Calculations on Tl$_{5}$Rh$_{6}$Ta (space group Cmmm) with r²SCAN yield a calculated E$_{g}$ of 0.00 eV. Calculations on BaZn$_{3}$N$_{3}$H$_{6}$ClF$_{4}$ (space group P1) with r²SCAN yield a cell volume per atom of 13.2 Å^3/atom. Calculations on a dilute Cd impurity in Ga$_{2}$Y (space group P6/mmm) with r²SCAN yield a heat of solution of cadmium on the yttrium sublattice of 1.15 eV, a heat of solution of cadmium on the yttrium sublattice at the solubility limit of 1.15 eV, a Cd_Y defect relaxation volume ΔV$_{rel}$ of 0.4 Å^3 and a binding energy between a vacancy and substitutional cadmium on the yttrium site of 0.49 eV. With r2SCANh, we obtain for Ta$_{16}$PtCa$_{7}$O$_{48}$ (space group I4/mmm) a bandgap calculated with spin–orbit coupling (SOC) of 2.69 eV, a calculated density of 7.44 g/cm^3 and a decomposition energy (negative if stable) of 81 meV atom⁻¹. With r2SCAN+rVV10, we obtain for the (102) surface of InAlBi2 (space group I-42d) a surface energy γ of 0.50 J/m^2. With r²SCAN, we obtain for Fe$_{8}$Mn$_{3}$Si$_{5}$ (space group Pm$\bar{3}$m) a rigidity modulus of 150 GPa and a tensile modulus of 372 GPa. With r²SCAN, we obtain for NaIrO3 (space group R-3) a calculated minimum direct energy gap of 0.20 eV. With r²SCAN, we obtain for MnMoZr$_{2}$Ge$_{2}$ (space group P$\bar{4}$m2) a largest site-resolved magnetic moment of 3.38 μ_B, a μ_0M_s of 0.00 T, a Fermi-level spin polarization magnitude of 0.00 % and a ferromagnetic stabilization energy relative to the lowest competing magnetic order of -12 meV per magnetic atom. Calculations on AlCuLi$_{2}$SiS$_{5}$ (space group P1) with HSE yield an enthalpy of formation of -1.06 eV/atom. With NEVPT2, we obtain for MgCrO4 (space group P63mc) an E(³T_2) of Ni²⁺ of 1.04 eV, a ³T1(F) crystal-field transition energy of divalent nickel of 1.77 eV and a Ni²⁺ ³A_2 → ³T_1(P) transition energy of 3.37 eV. Calculations on the (310) facet of ThGaY$_{4}$S$_{4}$ (space group I4/m) with GGA-PBEsol yield a work function of 2.84 eV. Calculations on Au$_{2}$Hf$_{3}$N$_{2}$ (space group Pmmn) with r²SCAN yield an enthalpy of formation of -1.25 eV/atom.